the gas-phase dissociative electron attachment e⁻ + Ta(NEt2)2 → Ta(NEt2) + NEt2⁻ by r2SCAN-D4//ωB97X-D3(BJ) (remark: not checked against measurements) => thermochemical threshold energy at 0 K 3.26 eV
gas-phase dissociative electron attachment e⁻ + MoCl4(PMe3) → MoCl3(PMe3)⁻ + Cl by B2GP-PLYP-D3(BJ)//ωB97X-D3(BJ) (remark: not checked against measurements) => thermochemical threshold energy at 0 K 1.38 eV
gas-phase dissociative ionization e⁻ + GaMe2(nPr) → GaMe2⁺ + nPr + 2 e⁻ by B2GP-PLYP-D3(BJ)//ωB97X-D3(BJ) (remark: not checked against measurements) => thermochemical threshold energy at 0 K 8.90 eV
reaction ReF₃(g) + e⁻ → ReF₂(g) + F⁻(g) by ωB97M-V//ωB97X-D3(BJ) (remark: not checked against measurements) => thermochemical threshold energy at 0 K 1.49 eV
gas-phase ion-pair formation e⁻ + GaMePh → GaMe⁺ + Ph⁻ + e⁻ by ωB97M-V//ωB97X-D3(BJ) (remark: not checked against measurements) => thermochemical threshold energy at 0 K 8.51 eV
gas-phase dissociative electron attachment e⁻ + ZnEt(NCO) → Zn(NCO) + C2H5⁻ by r2SCAN-D4//ωB97X-D3(BJ) (remark: not checked against measurements) => thermochemical threshold energy at 0 K 3.28 eV
gas-phase ion-pair formation e⁻ + Si(O)Me2 → SiMe2⁺ + O⁻ + e⁻ by PBE0-D3(BJ)//ωB97X-D3(BJ) (remark: not checked against measurements) => thermochemical threshold energy at 0 K 12.67 eV
TiFCl + Cl⁺ + 2e⁻ channel in the electron ionization of gas-phase TiFCl₂ by B2GP-PLYP-D3(BJ)//ωB97X-D3(BJ) (remark: not checked against measurements) => thermochemical threshold energy at 0 K 17.55 eV
gas-phase dissociative ionization e⁻ + AlH3(SMe2) → AlH2(SMe2)⁺ + H + 2 e⁻ by B2GP-PLYP-D3(BJ)//ωB97X-D3(BJ) (remark: not checked against measurements) => thermochemical threshold energy at 0 K 9.01 eV
gas-phase dissociative electron attachment e⁻ + AsCl2(SMe) → AsCl2⁻ + SMe by B2GP-PLYP-D3(BJ)//ωB97X-D3(BJ) (remark: not checked against measurements; a ground state's spin is unsure) => thermochemical threshold energy at 0 K 0.78 eV
NiPr₂⁻ + AlH fragmentation channel in DEA to gaseous AlH(NiPr₂) by PBE0-D3(BJ)//ωB97X-D3(BJ) (remark: not checked against measurements) => thermochemical threshold energy at 0 K 1.83 eV
the gas-phase dissociative electron attachment e⁻ + PhNMe2 → C7H8N⁻ (SMILES C[N]c1ccccc1) + CH3, parent molecule: N,N-dimethylaniline by ωB97M-V//ωB97X-D3(BJ) (remark: not checked against measurements) => thermochemical threshold energy at 0 K 1.46 eV
gas-phase dissociative electron attachment e⁻ + S(OH)(OiPr) → S(OH)⁻ + OiPr by ωB97M-V//ωB97X-D3(BJ) (remark: not checked against measurements) => thermochemical threshold energy at 0 K 1.24 eV
the gas-phase dissociative electron attachment e⁻ + RhCp(thf) → Rh(thf) + Cp⁻, thf: tetrahydrofuran by r2SCAN-D4//ωB97X-D3(BJ) (remark: not checked against measurements; a ground state's spin is unsure) => thermochemical threshold energy at 0 K 1.93 eV
OH⁻ + In(OH)₂ fragmentation channel in DEA to gaseous In(OH)₃ by r2SCAN-D4//ωB97X-D3(BJ) (remark: not checked against measurements) => thermochemical threshold energy at 0 K 1.70 eV
gas-phase dissociative electron attachment e⁻ + AlMe3(NCMe) → AlMe2(NCMe) + CH3⁻, NCMe: acetonitrile by PBE0-D3(BJ)//ωB97X-D3(BJ) (remark: not checked against measurements) => thermochemical threshold energy at 0 K 3.04 eV
the gas-phase ion-pair formation e⁻ + ZrF4(NHMe2) → ZrF4⁻ + HNMe2⁺ + e⁻ by PBE0-D3(BJ)//ωB97X-D3(BJ) (remark: not checked against measurements) => thermochemical threshold energy at 0 K 8.57 eV
reaction VI₂(g) + e⁻ → VI⁺(g) + I⁻(g) + e⁻ by ωB97M-V//ωB97X-D3(BJ) (remark: not checked against measurements) => thermochemical threshold energy at 0 K 7.54 eV
gas-phase dissociative electron attachment e⁻ + Zn(OMe)2 → Zn(OMe) + OCH3⁻ by PBE0-D3(BJ)//ωB97X-D3(BJ) (remark: not checked against measurements) => thermochemical threshold energy at 0 K 1.92 eV
gas-phase dissociative ionization e⁻ + InMe2(tBu) → InMe(tBu)⁺ + CH3 + 2 e⁻ by B2GP-PLYP-D3(BJ)//ωB97X-D3(BJ) (remark: not checked against measurements) => thermochemical threshold energy at 0 K 8.17 eV
gas-phase negative-ion formation process AuF + e⁻ → F + Au⁻ by ωB97M-V//ωB97X-D3(BJ) (remark: not checked against measurements; unsure, as CCSD(T) disagrees) => thermochemical threshold energy at 0 K 1.20 eV
the gas-phase dissociative ionization e⁻ + SiH(NMe2)2 → Si(NMe2)2⁺ + H + 2 e⁻ by ωB97M-V//ωB97X-D3(BJ) (remark: not checked against measurements) => thermochemical threshold energy at 0 K 9.29 eV
the gas-phase dissociative ionization e⁻ + CoBr(CO)3 → Co(CO)3 + Br⁺ + 2 e⁻ by ωB97M-V//ωB97X-D3(BJ) (remark: not checked against measurements; a ground state's spin is unsure) => thermochemical threshold energy at 0 K 14.75 eV
gas-phase ion-pair formation e⁻ + Mo(cod)(CO)3 → Mo(cod)(CO)2⁻ + CO⁺ + e⁻, cod: 1,5-cyclooctadiene by r2SCAN-D4//ωB97X-D3(BJ) (remark: not checked against measurements) => thermochemical threshold energy at 0 K 14.86 eV